Calculated properties

monoclinic HfO2 (P21/c) alloyed with Si at 6.25% of the metal sites, clamped to the polar phase's (001) plane at -2% biaxial strain, in its own lowest orientation, one quasi-random Hf30Si2O64 cell / r2SCAN+rVV10 / mean Born dynamical charge of Si 4.38 e / mean Born dynamical charge of Hf 5.11 e / mean Born dynamical charge of O -2.53 e
tetragonal (P42/nmc) Hf0.5Zr0.5O2 with Si on 6.25% of the cation sites, clamped to the polar phase's (001) plane at -3% biaxial strain, in its own lowest orientation, one quasi-random Hf15Zr15Si2O64 cell / r2SCAN+rVV10 (remark: the tetragonal cell is distorted, and is tetragonal only on average) / mean Born dynamical charge of Si 3.93 e / mean Born dynamical charge of Hf 5.21 e / mean Born dynamical charge of Zr 5.29 e / mean Born dynamical charge of O -2.58 e